Calculated properties

Q: What does HSE06 ΔSCF on r2SCAN+rVV10 geometries give for a C atom (bonded to 3 H and In; one of 2 alike) of intact adsorbed InMe3 on clean β-Si₃N₄(0001) slab (coverage 0.67 per nm²) (remark: its lab check passed, but had no case like this; the surface is metastable, as it has a lower form; partly dissociated, with a bond stretched by over 18%; at best metastable, as a reacted form is lower)?
A: The C 1s binding energy (referenced to the vacuum level of the adsorbate-free surface, calibrated to one measured line) is 289.46 eV.

Task: estimate the ωB97M-V//ωB97X-D3(BJ) result for the gas-phase dissociation C6H5I⁻ → C6H4I⁻ (SMILES Ic1[c]cccc1) + H (parent molecule: iodobenzene) (remark: not checked against measurements).
Answer: 0 K dissociation energy 3.40 eV

Q: What does LAK on r2SCAN geometries give for an O atom (bonded to 2 In, 1 Ga and 1 Zn; 3.92 Å from the defect) at interstitial H (charge -1; as a hydroxyl; nearest metals In at 2.5 Å, Zn at 2.6 Å, In at 2.8 Å, Zn at 2.8 Å and Zn at 2.8 Å) in low-density non-crystalline InGaZnO₄ (mass density 4.75 g/cm³) (remark: such values missed their lab check; a learned potential made the glass; metals trap two of the electrons, and in HSE06 such forms are almost never as stable as charge +1; includes a lasting rearrangement of the glass)?
A: The ¹⁷O quadrupole coupling C_Q (eQV_zz/h) is 2.36 MHz.

Q: What does ωB97X-D3(BJ) give for MoO₂Br₂ + SiH(CH₃)₃ → MoH(O)₂Br + SiBr(CH₃)₃ (gas-phase ligand exchange)?
A: The entropy of reaction at 298 K and 1 bar is 9.0 J/(mol K) and the reaction zero-point energy change ΔE_ZPE is -1.9 kJ/mol.

Task: estimate the LAK on r2SCAN geometries result for an O atom (bonded to 4 In; 3.23 Å from the defect) at interstitial H (charge +1; as a hydroxyl; nearest metals In at 2.4 Å, Zn at 2.5 Å, In at 2.6 Å, Zn at 2.9 Å and In at 3.2 Å) in amorphous ternary oxide containing indium and zinc in a mole ratio of 5 to 1 (remark: such values missed their lab check; a learned potential made the glass).
Answer: ¹⁷O quadrupole coupling C_Q (eQV_zz/h) 1.11 MHz

Task: estimate the optB88-vdW//r2SCAN+rVV10 result for the reaction Hf(NMe2)4 → C8H23HfN4* + H* (by C-H scission; Hf(NMe2)4 = tetrakis(dimethylamido)hafnium) at a full inhibitor layer of aniline (bound by aniline → C6H6N* + ½ H2; 2.0 per nm²), less one molecule per cell, on clean Co(0001) (1.47 nm² cell) (remark: not checked against measurements).
Answer: apparent barrier (transition state vs. separated reactants) -0.68 eV and ΔE‡ (from the adsorbed state) 0.66 eV

Task: estimate the HSE06-D3(BJ)//r2SCAN+rVV10 result for the reaction Al (adatom) + Si (top layer) → Al (top layer) + Si (adatom) (incorporation of an adatom) on 2×1 reconstruction of the clean Si(001) surface (2.36 nm² cell) (remark: not checked against measurements).
Answer: incorporation energy E_inc, negative for favourable incorporation -0.12 eV

Q: What does rev-vdW-DF2 give for Ti(CH3CH(CH3)O)(CH3C(CH3)O) adsorbed on Si/Ti-terminated Ti5Si3(0001) (remark: the program warned about an electronic state)?
A: The nearest-neighbour Ti_ads–Si_surf distance is 2.51 Å, the shortest Ti_ads–Ti_surf distance is 2.66 Å, the nearest-neighbour O_ads–Ti_surf distance is 2.03 Å, the nearest-neighbour C_ads–Ti_surf distance is 2.33 Å, the nearest-neighbour H_ads–Ti_surf distance is 2.13 Å and the longest intra-adsorbate C-C bond length is 1.53 Å.